Simulation summary

When a metal with a share of the trapped electrons at an O vacancy holding one H (charge -1; with two electrons trapped on metals) in a-InGaZnO<sub>4</sub> is calculated with r2SCAN (remark: such values missed their lab check, which had only other elements; a learned potential made the glass; most sites may ionize in a larger cell; some sites aren't minima in HSE06; some sites include a lasting rearrangement of the glass; most sites are probably less stable than at charge +1), the site-averaged ¹¹⁵In quadrupolar coupling magnitude abs(C_Q) over 4 sites bonded to 4 O and 1 H is 200 MHz and the ¹¹⁵In NMR quadrupolar coupling magnitude abs(C_Q), averaged over the 8 sites with 5 In–O bonds each is 208 MHz.
We ran HSE06 on r2SCAN geometries on the metal atom (of those within 4 Å) whose 1s level changes most at interstitial H (charge +1) in amorphous oxide of In and Zn in the atomic ratio 1:2 (remark: such values missed their lab check, which had only other elements; a learned potential made the glass; some sites include a lasting rearrangement of the glass) and found that its 6-site mean of the magnitude of C_Q = eQV_zz/h for In-115 where the atom in question is In is 217 MHz, its ¹¹⁵In C_Q magnitude (min. of 6 In sites) is 128 MHz, its magnitude of the ¹¹⁵In NQCC C_Q, highest of 6 In-occupied sites is 302 MHz and its 1σ variation over 6 In sites in the unsigned ¹¹⁵In NMR quadrupolar coupling C_Q is 73 MHz.